r²SCAN+rVV10 gives the reaction SiMe2Cl2 → SiMe2Cl* + Cl* (SiMe2Cl2 = dichlorodimethylsilane) on clean (111) facet of Cu (surface cell area 0.88 nm²) a Bader partial charge on the reacting Cu atom in the transition-state structure of -0.08 e, a Bader partial charge on the reacting Si atom in the transition-state structure of 2.63 e and a Bader partial charge on the reacting Cl atom in the transition-state structure of -0.73 e.